formula	symmetry	theory	bulk modulus K [GPa]
rhombohedral HfO6Pb2Ti	R3, rhombohedral	r²SCAN	34